Relaxed structures from a DFT study of interstitial O near the interface of SiO2 on Si(111)

They can include metastable forms and reference structures, such as a clean host or a free molecule. Learned potentials proposed many of the starting structures, and made any amorphous part.

A periodic cell (H6O86Si182), relaxed in r2SCAN:
274
Lattice="11.5491 0 0 0 13.3358 0 -0.2515 0.7446 30.4363" pbc="T T T"
O 6.729 9.708 0.372
Si 5.333 10.525 0.51
Si 7.616 0.188 0.639
Si 9.575 3.58 0.559
Si 11.447 0.27 0.688
Si 1.954 3.465 0.738
Si 0.06 6.898 0.729
Si 3.777 6.927 0.731
Si 9.719 10.236 0.696
Si 1.861 10.27 0.722
Si 3.762 0.434 0.783
Si 5.681 3.589 0.813
Si 7.698 6.733 0.865
Si 7.66 2.449 1.388
Si 11.48 2.483 1.447
Si 7.851 9.01 1.357
Si 1.858 12.516 1.427
Si 1.918 5.719 1.491
Si 9.685 5.736 1.499
Si 0.016 9.115 1.527
Si 3.74 9.152 1.512
Si 9.549 12.453 1.472
Si 5.646 12.589 1.508
Si 5.683 5.804 1.579
Si 3.811 2.527 1.755
Si 7.641 9.143 3.746
Si 7.656 2.461 3.781
Si 11.481 2.485 3.824
Si 1.856 12.493 3.805
Si 9.558 12.472 3.827
Si 1.883 5.768 3.855
Si 5.697 5.812 3.91
Si 9.607 5.786 3.851
Si 11.501 9.132 3.866
Si 3.79 9.151 3.855
Si 5.694 12.49 3.856
Si 3.8 2.484 4.044
Si 9.563 1.36 4.612
Si 7.652 4.686 4.599
Si 1.875 8.007 4.624
Si 9.553 8.028 4.603
Si 5.726 8.052 4.623
Si 3.765 11.378 4.632
Si 7.629 11.353 4.592
Si 11.487 11.369 4.612
Si 1.834 1.355 4.662
Si 5.751 1.358 4.672
Si 3.789 4.714 4.732
Si 11.505 4.684 4.662
Si 1.842 1.353 7.019
Si 5.737 1.357 7.017
Si 9.561 1.361 6.975
Si -0.05 4.693 7.008
Si 7.65 4.699 6.961
Si 1.871 8.02 6.976
Si 5.722 8.047 6.983
Si 9.558 8.03 6.974
Si 3.777 11.371 6.994
Si 7.637 11.356 6.96
Si 11.482 11.367 6.971
Si 3.791 4.708 7.059
Si 7.649 0.232 7.775
Si 11.463 0.24 7.793
Si 3.788 0.257 7.789
Si 1.86 3.58 7.8
Si 5.735 3.589 7.771
Si 9.561 3.585 7.758
Si -0.06 6.925 7.766
Si 3.796 6.937 7.788
Si 7.633 6.92 7.772
Si 1.847 10.244 7.756
Si 5.71 10.265 7.772
Si 9.559 10.254 7.766
Si 1.861 3.587 10.145
Si 5.74 3.591 10.116
Si 9.56 3.593 10.107
Si -0.052 6.928 10.125
Si 3.792 6.928 10.133
Si 7.631 6.927 10.139
Si 1.839 10.238 10.111
Si 5.712 10.264 10.131
Si 9.562 10.26 10.135
Si 7.639 13.571 10.127
Si 3.786 0.259 10.156
Si 11.459 13.576 10.151
Si -0.082 2.476 10.897
Si 3.808 2.508 10.899
Si 7.654 2.458 10.895
Si 1.871 5.812 10.923
Si 5.701 5.801 10.923
Si 9.569 5.82 10.887
Si 3.773 9.152 10.889
Si 7.638 9.158 10.923
Si 1.845 12.455 10.891
Si 5.712 12.478 10.94
Si -0.081 9.136 10.951
Si 9.533 12.47 10.969
Si -0.077 2.481 13.239
Si 3.821 2.538 13.245
Si 7.667 2.457 13.243
Si 9.583 5.826 13.232
Si 3.766 9.151 13.23
Si 1.836 12.441 13.237
Si 1.881 5.814 13.285
Si 5.692 5.792 13.283
Si -0.095 9.128 13.329
Si 7.641 9.165 13.287
Si 5.707 12.482 13.307
Si 9.506 12.481 13.344
Si 1.89 1.366 13.856
Si 7.667 4.691 13.946
Si 5.719 1.398 14.028
Si -0.056 4.701 14.027
Si 5.697 8.041 13.962
Si 3.768 11.354 14.04
Si 9.575 1.382 14.124
Si 1.869 8.033 14.068
Si 9.513 8.005 14.131
Si -0.115 11.368 14.074
Si 3.77 4.724 14.195
Si 7.588 11.353 14.198
Si 1.928 1.346 16.14
Si 7.69 4.657 16.261
Si 5.688 8.043 16.28
Si 5.711 1.413 16.369
Si -0.03 4.718 16.372
Si 1.878 8.04 16.426
Si 3.733 11.342 16.388
Si 11.373 11.363 16.43
Si 9.604 1.408 16.517
Si 9.471 7.941 16.524
Si 3.765 4.733 16.644
Si 7.539 11.338 16.622
Si 3.799 13.582 17.044
Si 1.758 10.278 17.122
Si 0.064 13.621 17.075
Si 1.798 3.459 17.155
Si 5.793 3.64 17.166
Si 9.612 3.677 17.249
Si 7.443 6.79 17.17
Si -0.046 6.93 17.18
Si 7.604 13.653 17.182
Si 3.847 7.05 17.324
Si 5.55 10.155 17.294
Si 9.484 10.162 17.288
H 3.762 13.613 18.523
O 0.536 0.457 18.658
O 1.47 3.021 18.73
O 6.907 6.469 18.724
O 7.419 0.566 18.806
O 6.135 3.87 18.775
O 1.628 10.324 18.756
O 9.73 3.903 18.89
O 4.129 7.438 18.93
O 5.233 9.849 18.908
O 9.545 9.934 18.933
Si 1.18 1.65 19.548
Si 0.151 6.824 19.511
Si 6.553 5.17 19.661
H 1.189 5.841 19.898
Si 4.525 8.725 19.873
O 10.233 6.281 20.047
O 7.947 11.675 20.029
O 0.582 8.288 20.122
O 2.554 1.148 20.233
Si 9.514 4.824 20.22
Si 1.596 9.563 20.175
Si 8.019 13.281 20.156
Si 8.875 10.385 20.331
O 9.536 13.777 20.357
O 7.92 4.897 20.477
O 3.126 9.19 20.539
O 0.124 1.905 20.738
O 5.299 5.375 20.677
O 7.972 9.235 21.009
O 5.519 8.492 21.154
O 1.093 10.632 21.269
O 10.015 10.761 21.384
O 7.195 13.776 21.42
Si 10.631 0.892 21.45
O 4.768 1.403 21.549
O 10.137 4.169 21.539
Si 3.169 1.503 21.674
Si 6.72 9.167 22.034
Si -0.165 11.288 22.022
O -0.157 12.902 21.963
O 2.729 3.003 22.118
Si 5.186 5.522 22.286
Si 6.028 0.882 22.403
O 1.39 6.863 22.604
O 6.351 10.65 22.576
O 10.003 1.783 22.657
O 6.64 6.103 22.671
O 3.94 6.459 22.761
O 2.601 13.808 22.795
Si 10.431 3.344 22.882
H 0.606 7.266 22.983
O 5.111 4.119 23.089
O 0.427 3.421 23.247
O 5.573 12.988 23.317
O 6.605 2.02 23.379
O 7.127 8.419 23.433
Si 1.995 3.408 23.514
Si 2.555 6.368 23.619
O -0.142 10.803 23.55
Si 6.027 11.556 23.871
Si 7.037 6.907 23.999
O 9.697 4.012 24.143
O 2.435 4.831 24.075
Si 5.991 3.283 24.152
Si 2.247 0.72 24.364
O 2.364 2.305 24.638
O 8.432 6.336 24.624
O 4.77 10.993 24.708
O 0.727 13.627 24.659
O 7.219 4.075 24.81
O 2.225 10.899 24.755
Si 0.657 10.573 24.922
O 7.269 11.714 24.91
H 9.836 13.089 24.884
O 5.807 6.654 25.044
O 2.396 7.171 25.027
Si 8.643 4.772 25.07
O 0.57 9.018 25.296
O 3.299 13.229 25.264
O 5.032 2.854 25.378
Si 3.479 11.63 25.44
Si 11.096 13.069 25.622
O 0.004 11.553 26.031
Si 1.473 7.949 26.102
Si 7.456 11.987 26.5
O 9.08 4.666 26.624
Si 5.74 6.319 26.633
O 7.476 13.57 26.823
Si 5.084 3.288 26.935
O 10.95 13.966 26.947
O 5.772 4.755 27.026
O 0.354 7.128 26.962
O 8.853 11.304 26.96
O 3.611 11.375 27.024
O 7.056 7.065 27.156
O 2.453 8.624 27.204
O 4.39 6.897 27.263
O 6.24 11.35 27.338
O 3.62 3.345 27.588
O 5.921 2.186 27.756
O 8.496 2.41 27.812
O 10.942 3.159 27.779
O 10.611 9.372 27.752
O 1.569 1.773 27.915
Si 9.428 3.713 27.889
Si 7.292 1.37 27.958
Si -0.031 1.664 28.033
Si 4.833 10.934 27.981
O 9.485 7.04 28.096
Si 10.913 7.795 28.067
Si 3.741 8.132 28.053
Si 9.302 10.27 28.118
O 4.812 9.329 28.165
Si 7.989 7.613 28.32
O 8.077 9.226 28.33
Si 2.682 2.649 28.691
O 9.247 4.426 29.337
O 7.309 0.72 29.437
O 4.61 11.634 29.417
O 11.084 1.094 29.482
O 3.349 7.641 29.531
O 0.023 7.653 29.53
O 9.558 11.09 29.483
O 3.516 1.602 29.616
O 1.97 3.823 29.577
O 7.312 7.138 29.691
H 1.598 10.946 29.667
H 5.26 4.356 29.769

A periodic cell (H6O86Si182), relaxed in r2SCAN:
274
Lattice="11.5491 0 0 0 13.3358 0 -0.2515 0.7446 30.4363" pbc="T T T"
Si 9.529 3.612 0.543
Si 7.57 0.227 0.641
Si 9.53 10.28 0.632
Si 11.405 0.295 0.69
Si 1.921 3.47 0.722
Si 0.028 6.896 0.706
Si 3.618 6.967 0.714
Si 1.774 10.296 0.698
Si 5.486 10.464 0.658
Si 3.725 0.432 0.773
Si 5.635 3.613 0.773
Si 7.271 7.071 0.759
Si 7.445 9.336 1.27
Si 7.617 2.489 1.379
Si 11.442 2.511 1.445
Si 1.811 12.534 1.425
Si 1.842 5.719 1.503
Si 5.486 5.835 1.504
Si 11.424 9.133 1.467
Si 3.687 9.191 1.488
Si 9.505 12.486 1.464
Si 5.612 12.603 1.515
Si 9.806 5.682 1.609
Si 3.784 2.531 1.739
O 8.472 6.636 1.753
Si 7.61 9.156 3.689
Si 7.65 2.472 3.772
Si 11.49 2.477 3.828
Si 5.72 5.831 3.844
Si 11.469 9.133 3.821
Si 3.767 9.154 3.836
Si 1.847 12.491 3.801
Si 9.542 12.476 3.82
Si 9.737 5.714 3.95
Si 1.904 5.768 3.865
Si 5.687 12.5 3.862
Si 3.799 2.492 4.03
Si 9.557 1.364 4.601
Si 7.684 4.7 4.563
Si 1.849 8.016 4.598
Si 9.538 8.008 4.553
Si 5.713 8.061 4.588
Si 7.62 11.348 4.587
Si 3.758 11.377 4.623
Si 11.473 11.366 4.594
Si 1.84 1.35 4.657
Si 5.748 1.369 4.668
Si 3.829 4.726 4.713
Si 0.048 4.633 4.754
Si 7.654 4.705 6.934
Si 9.551 8.036 6.935
Si 1.848 1.352 7.017
Si 5.737 1.363 7.012
Si 9.56 1.365 6.965
Si 3.806 4.712 7.045
Si 1.862 8.026 6.955
Si 5.723 8.048 6.955
Si 3.776 11.371 6.986
Si 7.636 11.356 6.953
Si 11.477 11.367 6.955
Si -0.014 4.676 7.073
Si 1.843 10.246 7.746
Si 7.65 0.234 7.766
Si 11.464 0.24 7.781
Si 3.792 0.256 7.785
Si 1.896 3.569 7.826
Si 5.747 3.595 7.765
Si 9.562 3.588 7.753
Si -0.065 6.932 7.754
Si 3.795 6.943 7.765
Si 7.635 6.924 7.751
Si 5.709 10.263 7.759
Si 9.559 10.251 7.755
Si 5.75 3.594 10.111
Si 9.563 3.594 10.102
Si -0.049 6.935 10.115
Si 3.796 6.932 10.115
Si 7.636 6.929 10.123
Si 1.841 10.241 10.102
Si 5.716 10.263 10.12
Si 9.566 10.26 10.125
Si 7.644 13.573 10.119
Si 11.463 13.577 10.141
Si 3.793 0.259 10.153
Si 1.883 3.581 10.162
Si -0.074 2.477 10.889
Si 3.827 2.504 10.908
Si 7.661 2.459 10.893
Si 1.877 5.815 10.912
Si 5.706 5.806 10.91
Si 9.574 5.824 10.879
Si -0.077 9.139 10.946
Si 3.777 9.154 10.879
Si 7.643 9.158 10.913
Si 1.85 12.456 10.885
Si 5.72 12.476 10.933
Si 9.538 12.471 10.961
Si -0.07 2.482 13.233
Si 7.675 2.458 13.241
Si 9.593 5.829 13.227
Si 3.773 9.153 13.22
Si 1.841 12.442 13.231
Si 3.835 2.536 13.251
Si 1.89 5.816 13.276
Si 5.7 5.796 13.272
Si -0.088 9.132 13.324
Si 7.649 9.165 13.278
Si 5.718 12.482 13.302
Si 9.514 12.483 13.338
Si 1.898 1.368 13.85
Si 7.675 4.694 13.937
Si 5.73 1.397 14.031
Si -0.045 4.702 14.024
Si 5.705 8.044 13.954
Si 3.777 11.357 14.03
Si 9.583 1.384 14.123
Si 1.877 8.035 14.058
Si 9.521 8.009 14.128
Si -0.109 11.37 14.073
Si 3.781 4.727 14.189
Si 7.599 11.352 14.194
Si 1.935 1.347 16.135
Si 7.702 4.662 16.252
Si 5.698 8.045 16.272
Si 5.722 1.414 16.372
Si -0.014 4.718 16.373
Si 1.89 8.042 16.414
Si 3.746 11.347 16.379
Si 11.381 11.365 16.432
Si 9.611 1.411 16.517
Si 9.484 7.947 16.523
Si 3.781 4.735 16.638
Si 7.554 11.336 16.621
Si 3.805 13.586 17.042
Si 1.772 10.281 17.107
Si 0.072 13.624 17.075
Si 1.818 3.457 17.155
Si 5.811 3.644 17.163
Si 9.623 3.683 17.245
Si 7.456 6.795 17.161
Si -0.033 6.933 17.173
Si 7.612 13.651 17.18
Si 3.858 7.053 17.317
Si 5.561 10.158 17.286
Si 9.496 10.162 17.307
H 3.758 13.619 18.522
O 0.54 0.46 18.659
O 1.517 3.008 18.734
O 6.926 6.476 18.717
O 1.656 10.325 18.741
O 7.418 0.554 18.804
O 6.16 3.877 18.771
O 9.737 3.919 18.886
O 4.137 7.443 18.923
O 5.243 9.854 18.901
O 9.557 9.935 18.955
Si 0.166 6.838 19.504
Si 1.189 1.647 19.554
Si 6.574 5.179 19.655
H 1.204 5.854 19.888
Si 4.536 8.729 19.866
O 10.248 6.298 20.04
O 7.972 11.676 20.05
O 0.597 8.302 20.118
Si 9.53 4.84 20.216
Si 1.614 9.575 20.163
Si 8.023 13.283 20.158
O 2.534 1.112 20.272
Si 8.899 10.39 20.359
O 9.533 13.798 20.355
O 7.936 4.915 20.482
O 3.14 9.195 20.538
O 0.117 1.934 20.723
O 5.317 5.387 20.666
O 5.533 8.492 21.143
O 7.989 9.252 21.051
O 1.115 10.66 21.242
Si 10.633 0.917 21.441
O 10.043 10.765 21.413
O 7.187 13.772 21.416
O 4.762 1.415 21.547
O 10.164 4.189 21.532
Si 3.163 1.485 21.703
O -0.14 12.931 21.944
Si 6.711 9.18 22.044
Si -0.128 11.318 22.017
O 2.705 2.981 22.14
Si 5.184 5.528 22.273
Si 6.024 0.892 22.395
O 1.369 6.819 22.582
O 6.305 10.658 22.574
O 10.004 1.803 22.651
O 6.623 6.118 22.69
O 3.929 6.459 22.734
O 2.64 13.793 22.849
Si 10.429 3.365 22.881
H 0.585 7.226 22.956
O 5.103 4.12 23.066
O 0.417 3.435 23.285
O 5.555 13.008 23.317
O 6.615 2.032 23.36
Si 1.987 3.404 23.538
O 7.093 8.438 23.454
Si 2.548 6.358 23.596
O -0.044 10.865 23.551
Si 6.024 11.58 23.869
Si 7.007 6.925 24.02
Si 5.982 3.287 24.132
O 9.668 4.041 24.121
O 2.45 4.828 24.08
Si 2.263 0.72 24.412
O 8.405 6.359 24.644
O 2.356 2.309 24.669
O 0.739 13.626 24.682
O 7.194 4.093 24.799
O 4.801 11.039 24.769
O 7.312 11.752 24.848
Si 0.694 10.596 24.948
O 2.275 10.891 24.895
H 9.85 13.084 24.858
O 2.397 7.187 24.987
Si 8.619 4.788 25.062
O 5.785 6.672 25.077
O 5.016 2.837 25.345
O 0.562 9.03 25.272
O 3.3 13.247 25.35
Si 3.526 11.655 25.548
Si 11.092 13.07 25.625
O 0.007 11.561 26.049
Si 1.485 7.969 26.065
Si 7.513 11.973 26.443
O 9.057 4.665 26.612
Si 5.706 6.285 26.655
O 7.485 13.539 26.835
Si 5.053 3.25 26.908
O 0.385 7.142 26.943
O 8.922 11.294 26.873
O 10.909 13.972 26.943
O 5.743 4.715 27.013
O 2.483 8.659 27.141
O 3.729 11.416 27.136
O 7.019 6.997 27.226
O 4.348 6.838 27.298
O 6.342 11.239 27.257
O 3.59 3.313 27.561
O 5.884 2.135 27.719
O 8.453 2.418 27.799
O 10.906 3.161 27.782
O 10.642 9.381 27.775
O 1.529 1.768 27.912
Si 9.392 3.717 27.881
Si 7.271 1.354 27.951
Si -0.07 1.665 28.033
O 9.501 7.044 28.024
Si 10.933 7.792 28.046
Si 3.722 8.121 28.034
Si 4.98 10.863 28.002
O 4.864 9.256 28.137
Si 9.313 10.273 28.064
O 8.081 9.225 28.233
Si 8.014 7.612 28.297
Si 2.652 2.64 28.678
O 9.202 4.445 29.32
O 7.284 0.733 29.441
O 9.468 11.122 29.427
O 11.044 1.101 29.483
O 0.025 7.613 29.51
O 3.247 7.698 29.506
O 4.987 11.486 29.483
O 3.484 1.591 29.603
O 1.953 3.823 29.563
H 1.555 11.001 29.641
H 5.228 4.333 29.728
O 7.446 7.207 29.742

A periodic cell (H6O86Si182, charge +1, net moment 1 μB), relaxed in r2SCAN:
274
Lattice="11.5491 0 0 0 13.3358 0 -0.2515 0.7446 30.4363" pbc="T T T"
O 6.733 9.711 0.375
Si 5.335 10.526 0.504
Si 7.614 0.186 0.632
Si 9.575 3.58 0.553
Si 11.445 0.269 0.68
Si 1.954 3.463 0.729
Si 0.062 6.897 0.724
Si 3.78 6.926 0.725
Si 9.721 10.234 0.69
Si 1.865 10.269 0.716
Si 3.76 0.436 0.776
Si 5.684 3.589 0.807
Si 7.702 6.731 0.861
Si 7.664 2.449 1.386
Si 11.483 2.482 1.443
Si 7.854 9.009 1.355
Si 1.859 12.517 1.422
Si 1.924 5.718 1.49
Si 9.691 5.735 1.496
Si 0.021 9.116 1.524
Si 3.745 9.153 1.508
Si 9.551 12.452 1.468
Si 5.646 12.591 1.505
Si 5.688 5.804 1.576
Si 3.817 2.531 1.75
Si 7.642 9.141 3.744
Si 7.656 2.461 3.776
Si 11.481 2.484 3.817
Si 9.609 5.785 3.846
Si 3.79 9.15 3.85
Si 1.855 12.492 3.798
Si 9.557 12.471 3.821
Si 1.884 5.766 3.851
Si 5.698 5.811 3.906
Si 11.501 9.131 3.861
Si 5.693 12.49 3.85
Si 3.799 2.483 4.037
Si 9.566 1.36 4.61
Si 7.656 4.686 4.597
Si 1.878 8.007 4.622
Si 9.555 8.028 4.602
Si 5.729 8.053 4.622
Si 3.767 11.378 4.63
Si 7.631 11.353 4.59
Si 11.49 11.369 4.61
Si 1.837 1.355 4.659
Si 5.755 1.359 4.669
Si -0.04 4.683 4.66
Si 3.793 4.715 4.731
Si 1.842 1.351 7.015
Si 5.736 1.356 7.013
Si 9.56 1.36 6.971
Si -0.049 4.692 7.004
Si 7.651 4.698 6.957
Si 1.871 8.018 6.973
Si 5.722 8.046 6.979
Si 9.559 8.028 6.971
Si 3.777 11.37 6.989
Si 7.636 11.354 6.955
Si 11.482 11.366 6.967
Si 3.792 4.707 7.056
Si 7.652 0.232 7.774
Si 11.467 0.24 7.793
Si 3.791 0.257 7.788
Si 1.864 3.58 7.8
Si 5.739 3.589 7.771
Si 9.565 3.585 7.758
Si -0.056 6.925 7.767
Si 3.8 6.938 7.788
Si 7.637 6.92 7.773
Si 1.849 10.243 7.757
Si 5.713 10.265 7.772
Si 9.562 10.254 7.765
Si 1.86 3.586 10.143
Si 5.74 3.59 10.114
Si 9.56 3.591 10.105
Si -0.051 6.926 10.124
Si 3.792 6.926 10.131
Si 7.63 6.926 10.138
Si 1.838 10.237 10.11
Si 5.711 10.263 10.13
Si 9.561 10.258 10.132
Si 7.638 13.569 10.125
Si 11.458 13.574 10.149
Si 3.785 0.258 10.153
Si -0.078 2.475 10.899
Si 3.812 2.508 10.901
Si 7.657 2.458 10.897
Si 1.875 5.812 10.926
Si 5.704 5.8 10.926
Si 9.572 5.82 10.889
Si 3.776 9.152 10.892
Si 7.641 9.158 10.926
Si 1.848 12.454 10.894
Si 5.715 12.478 10.943
Si -0.079 9.136 10.953
Si 9.536 12.47 10.972
Si -0.078 2.479 13.24
Si 3.82 2.538 13.245
Si 7.666 2.454 13.243
Si 9.582 5.824 13.232
Si 3.765 9.149 13.23
Si 1.834 12.439 13.237
Si 1.881 5.812 13.286
Si 5.69 5.79 13.284
Si -0.097 9.126 13.329
Si 7.641 9.164 13.287
Si 5.706 12.48 13.307
Si 9.503 12.479 13.344
Si 1.894 1.366 13.861
Si 5.721 1.398 14.035
Si -0.053 4.7 14.031
Si 7.67 4.69 13.951
Si 5.7 8.041 13.967
Si 3.77 11.353 14.044
Si 9.579 1.382 14.13
Si 1.871 8.033 14.074
Si 9.515 8.004 14.137
Si -0.113 11.367 14.08
Si 3.773 4.724 14.203
Si 7.59 11.352 14.205
Si 1.926 1.343 16.143
Si 7.688 4.653 16.263
Si 5.684 8.041 16.282
Si 5.706 1.411 16.374
Si -0.032 4.719 16.374
Si 1.872 8.037 16.428
Si 3.73 11.34 16.389
Si 11.368 11.361 16.433
Si 9.6 1.407 16.519
Si 9.469 7.936 16.527
Si 3.761 4.732 16.648
Si 7.537 11.338 16.625
Si 1.76 10.278 17.13
Si 0.067 13.62 17.083
Si 3.799 13.581 17.053
Si 1.797 3.458 17.163
Si 5.796 3.64 17.174
Si 7.443 6.788 17.178
Si -0.045 6.929 17.191
Si 7.604 13.655 17.192
Si 9.616 3.68 17.258
Si 3.848 7.052 17.334
Si 5.551 10.155 17.302
Si 9.484 10.158 17.297
H 3.763 13.607 18.532
O 0.537 0.457 18.661
O 1.466 3.019 18.732
O 6.907 6.467 18.726
O 7.416 0.568 18.81
O 6.138 3.871 18.778
O 1.63 10.325 18.759
O 9.731 3.909 18.893
O 4.129 7.44 18.934
O 5.23 9.85 18.91
O 9.544 9.925 18.935
Si 0.151 6.827 19.526
Si 1.179 1.65 19.558
Si 6.553 5.17 19.67
H 1.192 5.844 19.905
Si 4.524 8.727 19.883
O 10.231 6.285 20.049
O 7.954 11.674 20.014
O 0.58 8.294 20.124
O 2.554 1.148 20.234
Si 9.515 4.826 20.229
Si 1.595 9.569 20.183
Si 8.019 13.279 20.161
Si 8.875 10.384 20.335
O 9.533 13.783 20.358
O 7.921 4.897 20.48
O 3.123 9.192 20.542
O 0.119 1.907 20.74
O 5.297 5.377 20.678
O 7.969 9.237 21.011
O 5.519 8.494 21.157
O 1.092 10.642 21.269
O 10.017 10.763 21.382
O 7.191 13.76 21.425
Si 10.626 0.896 21.457
O 4.769 1.399 21.547
O 10.143 4.172 21.542
Si 3.171 1.502 21.678
Si 6.719 9.173 22.04
Si -0.167 11.293 22.027
O -0.163 12.906 21.967
O 2.731 3.002 22.118
Si 5.183 5.527 22.29
Si 6.027 0.881 22.406
O 1.382 6.864 22.606
O 6.347 10.658 22.573
O 9.997 1.788 22.66
O 6.636 6.112 22.669
O 3.935 6.463 22.756
O 2.6 13.806 22.795
Si 10.433 3.347 22.889
H 0.604 7.273 22.991
O 5.111 4.123 23.089
O 0.43 3.416 23.248
O 5.57 12.994 23.329
O 6.61 2.026 23.369
O 7.125 8.426 23.438
Si 1.998 3.408 23.516
Si 2.552 6.369 23.618
O -0.144 10.803 23.552
Si 6.024 11.558 23.874
Si 7.035 6.912 24
Si 5.995 3.285 24.148
O 9.702 4.022 24.145
O 2.436 4.832 24.074
Si 2.246 0.719 24.365
O 2.368 2.304 24.639
O 8.43 6.342 24.625
O 4.768 10.991 24.709
O 0.725 13.629 24.657
O 7.221 4.079 24.806
O 2.223 10.896 24.756
Si 0.654 10.573 24.925
O 7.268 11.711 24.91
H 9.834 13.089 24.878
O 5.804 6.656 25.044
O 2.395 7.173 25.026
Si 8.643 4.779 25.069
O 0.565 9.017 25.299
O 3.296 13.227 25.266
O 5.038 2.85 25.374
Si 3.476 11.628 25.44
Si 11.093 13.07 25.618
O 0.002 11.556 26.032
Si 1.472 7.949 26.1
Si 7.456 11.986 26.498
O 9.077 4.67 26.625
Si 5.739 6.318 26.631
O 7.477 13.57 26.822
Si 5.086 3.287 26.929
O 10.943 13.969 26.943
O 5.772 4.754 27.025
O 0.355 7.125 26.963
O 8.853 11.303 26.96
O 3.609 11.372 27.025
O 7.055 7.064 27.156
O 2.451 8.623 27.204
O 4.39 6.896 27.266
O 6.241 11.349 27.34
O 3.62 3.345 27.582
O 5.92 2.185 27.757
O 8.495 2.412 27.814
O 10.941 3.161 27.781
O 10.613 9.372 27.754
O 1.566 1.772 27.913
Si 9.427 3.715 27.885
Si 7.292 1.371 27.953
Si -0.034 1.664 28.026
Si 4.833 10.934 27.977
O 9.486 7.039 28.1
Si 10.913 7.794 28.064
Si 3.741 8.132 28.05
Si 9.303 10.269 28.115
O 4.811 9.329 28.171
Si 7.989 7.613 28.317
O 8.078 9.225 28.334
Si 2.681 2.649 28.681
O 9.246 4.428 29.336
O 7.308 0.72 29.435
O 4.611 11.636 29.416
O 11.082 1.094 29.478
O 3.346 7.64 29.53
O 0.025 7.652 29.529
O 9.559 11.091 29.481
O 3.515 1.605 29.613
O 1.972 3.823 29.573
O 7.313 7.136 29.69
H 1.6 10.946 29.662
H 5.264 4.356 29.764
